HSE06 + spin-orbit coupling gives mobile electrons in NbVO5 (Pnma) a thermopower at 300 K for a doping level of 1e+18 cm⁻³ of -498 μV K⁻¹, a thermopower at 300 K for a doping level of 1e+19 cm⁻³ of -304 μV K⁻¹, a thermopower at 300 K for a doping level of 1e+20 cm⁻³ of -133 μV K⁻¹ and a thermopower at 300 K for a doping level of 1e+21 cm⁻³ of -44 μV K⁻¹. r2SCAN + spin-orbit coupling gives holes in GaSnF4 (C2/m) a thermopower at 300 K for a doping level of 1e+18 cm⁻³ of 739 μV K⁻¹, a thermopower at 300 K for a doping level of 1e+19 cm⁻³ of 541 μV K⁻¹, a thermopower at 300 K for a doping level of 1e+20 cm⁻³ of 341 μV K⁻¹ and a thermopower at 300 K for a doping level of 1e+21 cm⁻³ of 135 μV K⁻¹.